{"compound": "monoclinic HfO2", "system": "F in an interstitial position paired with a Sn-for-Hf substitution (F(i)–Sn(Hf)), charge -1, atom: F with 3 Hf at 2.13 to 2.66 Å and 7 O at 2.26 to 2.71 Å, part of the defect", "method": "PBEsol ΔSCF on r2SCAN geometries", "remark": "such values missed their lab check, which had only other elements", "F 1s core-level shift with respect to F_O in the +1 charge state [eV]": -2.22}
{"compound": "SiO2(101) (α-cristobalite, 4.9 Si–CH3 nm⁻²)", "system": "F atom (bonded to Si of the surface) of reacted ClF3 (split into ClF (with no bond to the surface), CH3F (with CH3 from the slab, with no bond to the surface) and F (on Si)), adsorption density 0.61 nm⁻²", "method": "PBEsol ΔSCF on r2SCAN+rVV10 geometries", "remark": "not checked against measurements; other products may be lower", "F 1s BE shift (ref. average of the inequivalent Cl-bonded F atoms in ClF3 gas) [eV]": -1.43}